First-principles data

In2S3 (space group R-3m)
functional: LDA
formation energy: -0.7 eV per atom
expt.: In2S3 (SOL-A): formation enthalpy = -85 kcal/mol (298 K)